First-principles data

| Formula | Symmetry | System | Functional | True stress at 1% tensile strain [GPa] | True stress at 2.5% tensile strain [GPa] | True stress at 5% tensile strain [GPa] |
|---|---|---|---|---|---|---|
| Ru | Fm-3m, No. 225 | [100] tensile test at a constant confining pressure of 4 GPa, other stresses relaxed, stress and strain measured from the hydrostatically compressed state | r2SCAN | 3.47 | 8.43 | 17.1 |